Calculated properties

DFT (PBE) predicts that Ti2ZnSn (space group Pmmm, no. 47) (at p = 6 GPa) has a density of states within about 0.2 eV of the Fermi level of 0.721 states/eV per atom and a mean Fermi velocity of 3.352 10⁵ m/s.
MACE-MPA-0+D3(BJ) (machine-learned potential) gives LiSbSe2 (space group Cm) an energy of formation of -0.7 eV per atom.
MACE-MPA-0 (machine-learned potential) predicts that MnBi2Te4 (space group R-3m, no. 166) (remark: doubtful: it includes the strain energy of another functional's geometry) has an energy of formation of -0.2 eV per atom.
MACE-MPA-0 (machine-learned potential) predicts that cubic CsPbF3 (space group Pm-3m, no. 221) ((001)-plane biaxial strain: +2%) has an energy relative to the unstrained cell of 4.948 meV/atom and a mean in-plane stress, positive in tension of 1.606 GPa.
DFT (PBEsol) predicts that Fe2HF (space group P-4m2) (at 6 GPa) has a net moment of 1.4 μB per atom.
DFT (PBE) gives Mg2In2O5 (space group C2/m) a mean electron mass of 0.25 electron masses.
PET-OMat-S (machine-learned potential) gives ScB4As5 (space group R3m, no. 160) an energy of formation of 0.0 eV per atom.
DFT (LDA) predicts that CdZnSe2 (space group P-4m2) (+3% biaxial strain in the (001) plane, other dimensions held) has a mean electron mass of 0.04 electron masses.
hybrid DFT (HSE06) predicts that Ba3Zr2SnO9 (space group P4/mmm, no. 123) has a computed smallest direct gap of 4.101 eV.
PBE0@PBE gives B2O3 (space group R-3c, no. 167) ((0001)-plane biaxial strain: +3%) a computed smallest direct gap of 7.312 eV.
DFT (PBEsol) gives Ta2PbSiGe4 (space group P-42m) (+2% biaxial strain in the (001) plane) a density of states within about 0.2 eV of the Fermi level of 0.677 states/eV per atom.
WC predicts that Ni3Al (space group Fm-3m, no. 225) (at p = 3 GPa) has a volume of 11 Å³ per atom.